Task: estimate the HSE result for the (010) surface plane of ordered Hg0.4Zn0.6Te (space group Cm) (8.8 Å film).
Answer: calculated smallest direct gap 1.955 eV

Task: estimate the GGA-PBEsol result for the (100) surface plane of Bi1 Ca4 I1 Te2 (space group I4/mmm) (15.8 Å film).
Answer: E_vac − E_CBM 3.01 eV

Q: What does HISS give for the (010) surface plane of Ag1 Br4 H2 Rb1 (space group I222) (4.0 Å film) (remark: doubtful: it includes the strain energy of another functional's geometry)?
A: The surface energy is 0.06 J m⁻².

Task: estimate the LC-ωPBE result for Zn substituting for Cd (site 1 of 2) in MgCd3Te4 (space group Amm2) (1 in 12).
Answer: calculated largest energy gap near the Fermi level 6.500 eV and calculated E_gap (HOMO-LUMO) 6.500 eV

Q: What does DFT-LDA give for Al_Ga (q = 0) (site 2 of 2) in ordered Ga0.5Al0.5P (space group Pmm2) (48-atom cell, from the pure elements) (remark: doubtful: it includes the strain energy of another functional's geometry)?
A: The energy of formation is -0.42 eV.

Task: estimate the BEEF-vdW result for the (100) surface plane of Ge2 Nb1 Ti2 (space group P4/mbm) (13.6 Å film).
Answer: surface energy 2.26 J m⁻²

Task: estimate the r²SCAN result for Ag1 La5 Pb3 (space group P6_3/mcm).
Answer: mean density of states in a window of roughly ±0.4 eV centred on EF 0.899 states/eV per atom, VRH shear modulus G 24.16 GPa, VRH-averaged elastic modulus E 62.35 GPa, elastic tensor component C11 93.38 GPa, elastic tensor component C12 46.29 GPa and elastic tensor component C13 31.60 GPa

Q: What does SCAN give for In_Cu in chalcopyrite-type CuPN2 (1 in 8)?
A: The calculated largest energy gap near the Fermi level is 0.825 eV and the calculated E_gap (HOMO-LUMO) is 0.218 eV.

Task: estimate the HSE result for BaSrAl4O8 (space group P-31m).
Answer: calculated largest energy gap near the Fermi level 6.189 eV and calculated E_gap (HOMO-LUMO) 6.189 eV

Task: estimate the BEEF-vdW result for B_C in C1 Hf2 Sb1 (space group R-3m) (1 in 7) (remark: doubtful: it includes the strain energy of another functional's geometry).
Answer: substitution energy E_sub 0.45 eV

Q: What does PBEsol+SOC give for Nb_Sn in NaCl-type SnSe (6.25% Nb) (remark: doubtful: the moment doesn't fit the electron count, so bands are partly filled on this k-mesh)?
A: The total spin moment ms of the cell is 2.152 μ_B, the largest local spin magnetic moment μ_spin is 1.544 μ_B and the magnitude of the largest atomic orbital magnetic moment is 0.228 μ_B.

Task: estimate the optB86b-vdW result for Au substituting for Pt in RuPtAl2 (space group P4/mmm) (1 in 8).
Answer: mean density of states in a window of roughly ±0.4 eV centred on EF 0.241 states/eV per atom